{"formula": "2H-aluminum nitride", "case": "missing nitrogen atom next to a scandium-on-aluminum substitution, charge +2, spin 1/2, about Cs symmetry, nucleus: Al with 4 N at 1.86 to 1.91 Å, 6.17 Å from the atom with the most spin, mean of 2 alike", "xc": "DD-PBE0 on HSE06 geometries", "²⁷Al quadrupolar coupling constant [MHz]": -3.54, "Voronoi spin population of the atom [electrons]": 0.003}